First-principles data

formula; symmetry; system; method; remark; atomic volume [Å^3/atom]
AuCuLa10; I4/mmm; -; GGA-PBEsol; -; 30
TiNbMo4; P-3m1; -; r²SCAN; -; 16
InMg5Si; P4/mmm; -; SCAN+rVV10; -; 22
INaO6Pt; P312; -; MACE-MPA-0 (machine-learned potential); -; 14
AlCaN3Si; P2_1; -; PET-MAD-S 1.6 (machine-learned potential); -; 12
RuGe2; C2/m; -; r²SCAN; -; 16
bcc F6Te; Im-3m; -; PET-MAD-S 1.6+D3(BJ) (machine-learned potential); -; 18
S5SeV3; P3m1; -; HSE06+D3(BJ); -; 17
AgSnTi6; P-6m2; -; PET-OMat-S (machine-learned potential); -; 18
NaBaLaWO6; F-43m; -; HSE; -; 16
Al8YZr3; P3m1; -; HSE12s+SOC; -; 18
ScAgPtZn; F-43m; -; r²SCAN; -; 17
ordered Cd0.5Zn0.5PbBi2; I-4; -; GGA-PBEsol; -; 37
TiReSSe3; P3m1; -; r2SCAN+rVV10; -; 21
BiS2Sc; C2/c; -2.4% uniaxial strain along [010]; LDA; -; 23
AsBaPt; P-6m2; -; r²SCAN; -; 26
BaBi2S4; Cmcm; -; PET-OMat-S (machine-learned potential); -; 28
ordered MnHgSe0.5Te1.5; P3m1; -; GGA-PBEsol; not the ground state; 31
ZrTiCu; Imma; -; PET-OMAD-S (machine-learned potential); -; 17
LaAuGa2; R-3m; -1.5% biaxial strain in the (0001) plane; PET-MAD-S 1.6 (machine-learned potential); -; 22
ordered In0.5Al0.5P0.25As0.75; R3m; -; r²SCAN; -; 25
Ag2CuTaTe4; P-42m; -; r²SCAN; -; 31
PbS2Se3Sn4; Imm2; at 3 GPa; r²SCAN; -; 25
Al3As4In4Sb3; R3m; -; GGA-PBEsol; -; 28